In3Te8Tl5Zr2 [P1, #1] by r2SCAN meta-GGA -> E_form -0.57 eV/atom